First-principles data

RuNi₃Ca₂Si₄ [P4̄m2, #115]; DFT (r2SCAN); elastic constant C11: 213 GPa; elastic constant C12: 78.7 GPa; elastic constant C13: 93.8 GPa; elastic constant C33: 177 GPa; elastic constant C44: 77.6 GPa; elastic constant C66: 76.8 GPa